PdPt4Au2 (Cmmm) by DFT (r2SCAN) -> formation energy 0.0 eV/atom
MgHfZn4 (P6/mmm) by DFT (r2SCAN) -> formation energy -0.2 eV/atom
La3PuS4 (C2/m) by DFT (r2SCAN) -> formation energy -2.4 eV/atom
CaNiZn (C2/m) by DFT (r2SCAN) -> formation energy -0.2 eV/atom
PtSiP (Pbca) by DFT (r2SCAN) -> formation energy -0.6 eV/atom
Na2Rh3O6 (C2/m) by DFT (r2SCAN) -> formation energy -1.2 eV/atom
K2GaAlF6 (R-3) by DFT (r2SCAN) -> formation energy -3.1 eV/atom
Mg3CuAg2 (P4/mmm) by DFT (r2SCAN) -> formation energy -0.2 eV/atom
Fr2NaCoH6 (P-3m1) by DFT (r2SCAN) -> formation energy -0.3 eV/atom
Na3AlS3 (P21/c) by DFT (r2SCAN) -> formation energy -1.4 eV/atom
RbCaIrH6 (F-43m) by DFT (r2SCAN) -> formation energy -0.5 eV/atom
Pb5TeO8 (P21/c) by DFT (r2SCAN) -> formation energy -1.3 eV/atom
TiFeCo6 (P4/mmm) by DFT (r2SCAN) -> formation energy -0.1 eV/atom
NaCa2LaSe4 (P2/m) by r2SCAN+rVV10 -> formation energy -2.2 eV/atom
SrScAu4Zn2 (R-3m) by DFT (r2SCAN) -> formation energy -0.6 eV/atom
MgIn2Ga3 (C2/c) by DFT (r2SCAN) -> formation energy 0.0 eV/atom